At the r2SCAN level, a neutral O monovacancy in CsCu3O2 (P-3m1) shows a change in net magnetic moment per vacancy of 0.00 μ_B.

According to r2SCAN, a neutral O monovacancy in CaHf15O31 (P1) has a change in net magnetic moment per vacancy of 0.00 μ_B.

According to r²SCAN+U, a neutral V vacancy in alpha-V2O5 (Pmmn) has a change in net magnetic moment per vacancy of 1 μ_B.

At the r²SCAN+rVV10 level, a neutral Se monovacancy in YBi2Cu2O4Se2 (I4/mmm) shows a change in net magnetic moment per vacancy of 0.00 μ_B.

According to r2SCAN, a neutral O monovacancy in Ba4Lu6O13 (Iba2) has a change in net magnetic moment per vacancy of 0.00 μ_B.

At the r²SCAN+rVV10 level, a neutral O vacancy in MgGeTeO6 (P42nm) shows a change in net magnetic moment per vacancy of 0.00 μ_B.

According to r2SCAN, a neutral Al monovacancy in chalcopyrite copper aluminium ditelluride has a change in net magnetic moment per vacancy of 0.00 μ_B.

At the r²SCAN+rVV10 level, a neutral Te monovacancy in PmAg3Te3 (R-3) (remark: 4f moments left out) shows a change in net magnetic moment per vacancy of 0.00 μ_B.

At the r2SCAN level, a neutral N vacancy in La2WN3 (C2/m) shows a change in net magnetic moment per vacancy of 0.81 μ_B.

According to HSE06, a neutral O monovacancy in Na2SiTeO6 (R3) has a change in net magnetic moment per vacancy of 0.00 μ_B.

According to r2SCAN, a neutral Nb monovacancy in Nb5Pt3 (Cmmm) has a change in net magnetic moment per vacancy of 0.00 μ_B.

At the r2SCAN level, a neutral N monovacancy in LiCaN (Pnma) (remark: unsure) shows a change in net magnetic moment per vacancy of 0.00 μ_B.

At the r2SCAN level, a neutral N monovacancy in MgZrN2 (P3m1) shows a change in net magnetic moment per vacancy of 1 μ_B.

At the r2SCAN level, a neutral N monovacancy in hexagonal tricobalt nitride shows a change in net magnetic moment per vacancy of 3.65 μ_B.

According to r2SCAN, a neutral O monovacancy in Zr7O11N2 (P1) has a change in net magnetic moment per vacancy of 0.00 μ_B.

According to r²SCAN+rVV10, a neutral Al monovacancy in Al2Ge2O7 (C2/c) has a change in net magnetic moment per vacancy of 1 μ_B.

According to r2SCAN, a neutral Co monovacancy in Fe2Co (I4/mmm) has a change in net magnetic moment per vacancy of -1.59 μ_B.

According to r2SCAN, a neutral N monovacancy in Ca2GaSnN (P21/m) has a change in net magnetic moment per vacancy of 0.00 μ_B.

At the r2SCAN level, a neutral Sr monovacancy in Ba8SrAg6 (R-3) shows a change in net magnetic moment per vacancy of -0.78 μ_B.

At the r2SCAN level, a neutral Cu monovacancy in IrCuAl2 (Cmme) shows a change in net magnetic moment per vacancy of 0.00 μ_B.

At the r2SCAN level, a neutral O monovacancy in ZrTi2O6 (Pbcn) shows a change in net magnetic moment per vacancy of 0.00 μ_B.

According to HSE06, a neutral O monovacancy in Y3InO6 (Ia-3) has a change in net magnetic moment per vacancy of 0.00 μ_B.

According to r2SCAN, a neutral O vacancy in cubic BaSnO3 (Pm-3m) has a change in net magnetic moment per vacancy of 0.00 μ_B.

At the r2SCAN level, a neutral N monovacancy in GdHfN2 (R-3m) shows a change in net magnetic moment per vacancy of 0.33 μ_B.

According to r²SCAN+rVV10, a neutral Se vacancy in Ag2BeGeSe4 (I-4) has a change in net magnetic moment per vacancy of 0.00 μ_B.

At the HSEsol level, a neutral O monovacancy in pseudowollastonite-type strontium metasilicate shows a change in net magnetic moment per vacancy of 0.00 μ_B.

According to r²SCAN+rVV10, a neutral O monovacancy in Bi5Ir2O12 (C2/m) has a change in net magnetic moment per vacancy of 0.42 μ_B.

At the r2SCAN level, a neutral Fe vacancy in Fe4Ni5 (I4/mmm) shows a change in net magnetic moment per vacancy of -2.11 μ_B.

At the r2SCAN level, a neutral Ti monovacancy in beta-dibarium titanate shows a change in net magnetic moment per vacancy of 0.00 μ_B.

At the r2SCAN level, a neutral O monovacancy in mullite-type Bi2Ga4O9 shows a change in net magnetic moment per vacancy of 0.00 μ_B.

At the HSE06 level, a neutral Se vacancy in Cu2CdSiSe4 (Pmn21) shows a change in net magnetic moment per vacancy of 0.00 μ_B.

At the r2SCAN level, a neutral S monovacancy in chalcopyrite TlCuS2 shows a change in net magnetic moment per vacancy of 0.00 μ_B.